| crystal | symmetry | system | method | remark | result |
|---|---|---|---|---|---|
| titanium copper boride (TiCuB) | P-3m1, no. 164 | +1.5% biaxial strain in the (0001) plane | DFT-PBEsol | doubtful: the average over energy may be far from the value at the Fermi level itself, and can even change the other way | density of states within about 0.2 eV of the Fermi level 0.441 states/eV per atom |
| MnNi2Li intermetallic | Fm-3m, no. 225 | - | WC | doubtful | density of states within about 0.2 eV of the Fermi level 0.356 states/eV per atom |
| Ag3CuRu2 intermetallic | Amm2, no. 38 | - | OFR2 | - | density of states within about 0.2 eV of the Fermi level 1.137 states/eV per atom; spin polarisation near the Fermi level -20.78 %; largest spin moment on one atom 0.361 μB |
| Fe2Co3 intermetallic | R-3m, no. 166 | - | DFT-PBEsol | - | density of states within about 0.2 eV of the Fermi level 0.870 states/eV per atom; spin polarisation near the Fermi level -62.78 %; largest spin moment on one atom 2.630 μB |